Task: estimate the r2SCAN result for AgCuO2 [P2_1/c, monoclinic].
Answer: formation energy -0.49 eV atom⁻¹

Q: What does r2SCAN give for ErInO3 [R3c]?
A: The bulk modulus B_0 is 164 GPa.